Simulation summary

1. diffusion of rhenium in bulk rhodium: DFT (PBEsol) (remark: the same calculation in r2SCAN missed its lab check; not relaxed in its magnetic state) energy of the Re_Rh–V_Rh pair relative to the most stable Re state there 1.99 eV